rutile GeO2 (space group P42/mnm), Mo substituting for Ge (MoGe), charge 0, spin 1, about D2h symmetry, nucleus: Mo with 6 O at 1.97 to 1.99 Å, part of the defect and with the most spin by r²SCAN on HSE06 geometries -> net spin on the atom (in its Voronoi cell) 1.541 electrons
m-HfO2, Ba substituting for Hf paired with Sn substituting for Hf (BaHf–SnHf), charge -1, spin 1/2, about C1 symmetry, nucleus: Hf with 8 O at 2.05 to 2.85 Å, 2.14 Å from the atom with the most spin by PBEsol on HSE06 geometries -> net spin on the atom (in its Voronoi cell) -0.006 electrons
HfZrO4 (space group Pc), Sr on Hf's site next to Ta on Hf's site, polar orthorhombic phase, Hf and Zr in alternate (001) planes, charge -2, spin 1/2, about C1 symmetry, nucleus: Ta with 7 O at 2.02 to 2.33 Å, part of the defect and with the most spin by DFT-HSE06 -> net spin on the atom (in its Voronoi cell) 0.689 electrons, net s spin on the atom (in its PAW sphere) 0.083 electrons, net p spin on the atom (in its PAW sphere) 0.001 electrons, net d spin on the atom (in its PAW sphere) 0.684 electrons, net f spin on the atom (in its PAW sphere) 0.001 electrons
ZrSiO4 (space group I41/amd), Y substituting for Zr (YZr), charge 0, spin 1/2, about C1 symmetry, nucleus: Y with 8 O at 2.22 to 2.39 Å, part of the defect, 4.83 Å from the atom with the most spin by DD-PBE0 on HSE06 geometries (remark: the defect's images may have set the spin's place) -> net spin on the atom (in its Voronoi cell) 0.002 electrons
diamond cubic Si, Bi–vacancy pair (E center) (BiSi–VSi), charge 0, spin 1/2, about Cs symmetry, nucleus: Si with 3 Si at 2.34 to 2.35 Å and 1 Bi at 2.71 Å, 4.57 Å from the atom with the most spin by PBEsol on HSE06 geometries (remark: the ground state is unsure; may be spin-contaminated) -> net spin on the atom (in its Voronoi cell) -0.022 electrons
4H-SiC, B substituting for C paired with S substituting for C (BC–SC), 4H polytype, charge 0, spin 1/2, on the hexagonal site of C and the quasi-cubic site of C, about C1 symmetry, nucleus: Si with 4 C at 1.88 to 1.90 Å, 2.73 Å from the atom with the most spin by r²SCAN on HSE06 geometries (remark: probably depends on the cell's size) -> net spin on the atom (in its Voronoi cell) 0.059 electrons
bixbyite In2O3 (space group Ia-3), Se substituting for O (SeO), charge +1, spin 1/2, about C1 symmetry, nucleus: Se with 1 O at 2.36 Å and 4 In at 2.42 to 2.90 Å, part of the defect and with the most spin by r²SCAN on HSE06 geometries (remark: this charge is never the stable one) -> net spin on the atom (in its Voronoi cell) 0.398 electrons
α-quartz SiO2 (space group P3221), Hf substituting for Si paired with Mg substituting for Si (HfSi–MgSi), charge -1, spin 1/2, about C1 symmetry, nucleus: Si with 4 O at 1.61 to 1.65 Å, 4.15 Å from the atom with the most spin by DFT-HSE06 (remark: HSE06, which gave the structure, may spread the hole too far) -> net spin on the atom (in its Voronoi cell) 0.000 electrons
Si2N2O (space group Cmc21), Bi substituting for Si (BiSi), charge 0, spin 1/2, about C1 symmetry, nucleus: Bi with 1 O at 2.10 Å and 3 N at 2.10 to 2.12 Å, part of the defect, 2.1 Å from the atom with the most spin by DD-PBE0 on HSE06 geometries -> net spin on the atom (in its Voronoi cell) 0.221 electrons
zinc-blende SiGe (space group F-43m), Cr on Si's site, an ordered alloy, charge 0, spin 1, about Td symmetry, nucleus: Si with 4 Ge at 2.40 Å, 6.79 Å from the atom with the most spin, mean of 12 alike by PBEsol on HSE06 geometries (remark: may be spin-contaminated) -> net spin on the atom (in its Voronoi cell) 0.000 electrons
β-Si3N4 (space group P63/m), Hf substituting for Si paired with O substituting for N (HfSi–ON), charge 0, spin 1/2, on the N site with 3 Si at a mean 1.73 Å, about Cs symmetry, nucleus: Si with 1 O at 1.70 Å and 3 N at 1.70 to 1.75 Å, 2.96 Å from the atom with the most spin by DD-PBE0 on HSE06 geometries (remark: this charge is never the stable one) -> net spin on the atom (in its Voronoi cell) 0.015 electrons
wurtzite ZnO (space group P63mc), Cu on Zn's site next to Mg on Zn's site, charge 0, spin 1/2, about C1 symmetry, nucleus: Cu with 4 O at 1.89 to 2.04 Å, part of the defect and with the most spin by DD-PBE0 on HSE06 geometries -> net spin on the atom (in its Voronoi cell) 0.797 electrons
A-type La2O3, Cr substituting for La (CrLa), charge 0, spin 3/2, about Cs symmetry, nucleus: La with 7 O at 2.36 to 2.80 Å, 3.97 Å from the atom with the most spin, mean of 2 alike by DFT-HSE06 -> net spin on the atom (in its Voronoi cell) 0.005 electrons, net d spin on the atom (in its PAW sphere) 0.003 electrons, net f spin on the atom (in its PAW sphere) 0.001 electrons
rutile SnO2 (space group P42/mnm), Sb on Sn's site next to a vacancy of Sn, charge -2, spin 1/2, about C1 symmetry, nucleus: Sn with 6 O at 2.04 to 2.09 Å, 3.98 Å from the atom with the most spin by DD-PBE0 on HSE06 geometries (remark: not fully relaxed) -> net spin on the atom (in its Voronoi cell) 0.000 electrons
wurtzite GaN (space group P63mc), Mn substituting for Ga paired with Si substituting for Ga (MnGa–SiGa), charge +1, spin 2, about Cs symmetry, nucleus: Mn with 4 N at 1.94 to 2.09 Å, part of the defect and with the most spin by PBEsol on HSE06 geometries -> net spin on the atom (in its Voronoi cell) 3.572 electrons
hafnon (HfSiO4), Sn substituting for Hf (SnHf), charge +1, spin 1/2, about C1 symmetry, nucleus: Sn with 7 O at 2.04 to 2.22 Å, part of the defect, 2.81 Å from the atom with the most spin by DFT-HSE06 -> net spin on the atom (in its Voronoi cell) -0.002 electrons, net s spin on the atom (in its PAW sphere) -0.001 electrons, net p spin on the atom (in its PAW sphere) -0.002 electrons
cubic GaAs, Si substituting for Ga paired with the Ga vacancy (SiGa–VGa), charge 0, spin 1, about C1 symmetry, nucleus: As with 3 Ga at 2.43 to 2.46 Å, 3.66 Å from the atom with the most spin by DD-PBE0 on HSE06 geometries (remark: the ground state is unsure) -> net spin on the atom (in its Voronoi cell) 0.081 electrons
cubic Y2O3 (space group Ia-3), Cu on Y's site, charge 0, spin 1, on the Y site with 6 O at a mean 2.28 Å, about S6 symmetry, nucleus: Y with 6 O at 2.25 to 2.32 Å, 3.44 Å from the atom with the most spin, mean of 6 alike by PBEsol on HSE06 geometries -> net spin on the atom (in its Voronoi cell) 0.000 electrons
monoclinic ZrO2, vanadium substituting for Zr, charge +2, spin 1/2, about C1 symmetry, nucleus: V with 6 O at 1.71 to 2.35 Å, part of the defect, 2.86 Å from the atom with the most spin by r²SCAN on HSE06 geometries (remark: a lower, rearranged state exists) -> net spin on the atom (in its Voronoi cell) -0.015 electrons
3C-GaP, Pt substituting for Ga (PtGa), charge -2, spin 1/2, about Cs symmetry, nucleus: P with 1 Pt at 2.32 Å and 3 Ga at 2.33 to 2.34 Å, 2.32 Å from the atom with the most spin by DD-PBE0 on HSE06 geometries -> net spin on the atom (in its Voronoi cell) 0.189 electrons
C (space group Fd-3m), Al on C's site next to O on C's site, charge 0, spin 1/2, about Cs symmetry, nucleus: C with 4 C at 1.53 to 1.55 Å, 2.34 Å from the atom with the most spin by r²SCAN on HSE06 geometries -> net spin on the atom (in its Voronoi cell) 0.029 electrons
zinc-blende InP (space group F-43m), vacancy of In next to interstitial H, charge -1, spin 1/2, about Cs symmetry, nucleus: In with 4 P at 2.54 to 2.57 Å, 2.56 Å from the atom with the most spin, mean of 2 alike by PBEsol on HSE06 geometries -> net spin on the atom (in its Voronoi cell) 0.007 electrons
diamond-cubic Ge, substitutional Cr dopant (CrGe), at the measured lattice, charge 0, spin 1, about Td symmetry, nucleus: Ge with 3 Ge at 2.45 Å and 1 Cr at 2.48 Å, 2.48 Å from the atom with the most spin, mean of 4 alike by DFT-HSE06 (remark: may be spin-contaminated) -> net spin on the atom (in its Voronoi cell) -0.188 electrons, net s spin on the atom (in its PAW sphere) -0.025 electrons, net p spin on the atom (in its PAW sphere) -0.121 electrons, net d spin on the atom (in its PAW sphere) 0.007 electrons
wurtzite AlN (space group P63mc), Hf on Al's site next to Sc on Al's site, charge -1, spin 1, about Cs symmetry, nucleus: Hf with 5 N at 2.05 to 2.79 Å, part of the defect and with the most spin by PBEsol on HSE06 geometries -> net spin on the atom (in its Voronoi cell) 0.607 electrons